PBEsol predicts that Pb2ZrNbO6 (Pmm2) has a ΔH_f of -2.31 eV/atom. MACE-MPA-0 (machine-learned potential) predicts that Hf1 N1 (P6₃/mmc) has a ΔH_f of -1.44 eV/atom. In experiments on Hf1 N1 (B1, Fm-3m), the formation enthalpy is -88.2 kcal/mol, or -1.91 eV/atom (298 K).